DFT results

We ran SOGGA11 on BaCa3Cd8Sr4 (space group R3m, rhombohedral) (remark: doubtful: it includes the strain energy of another functional's geometry) and found that its formation energy referenced to the R3m phases of BaSrCd2 and CaSrCd2 is 2.442 meV per atom.